Calculated properties

C<sub>22</sub>H<sub>32</sub>N<sub>2</sub>O<sub>11</sub> (space group P1) | r²SCAN+rVV10 | elastic stiffness C44: 6.1 GPa | elastic stiffness C55: 6.4 GPa | elastic stiffness C66: 6.4 GPa | elastic stiffness C14: -0.9 GPa | elastic stiffness C15: 0.9 GPa | elastic stiffness C16: -0.9 GPa
Hf<sub>3</sub>TiZn<sub>2</sub> (space group P4mm) | DFT-r2SCAN | elastic stiffness C11: 194 GPa | elastic stiffness C12: 60.3 GPa | elastic stiffness C13: 99.2 GPa | elastic stiffness C33: 158 GPa | elastic stiffness C44: 112 GPa | elastic stiffness C66: 43.3 GPa
Ta<sub>2</sub>MoFe (space group Fm-3m) | DFT-r2SCAN | elastic stiffness C11: 407 GPa | elastic stiffness C12: 127 GPa | elastic stiffness C44: 90.1 GPa
La<sub>3</sub>Pd<sub>4</sub>Si<sub>2</sub> (space group C2/m) | DFT-r2SCAN | elastic stiffness C46: -4.4 GPa